When Cr2MoSe4Te2 (P3m1) (3 GPa) is calculated with HSE (remark: not the ground state; doubtful), the calculated band-gap energy is 0.00 eV.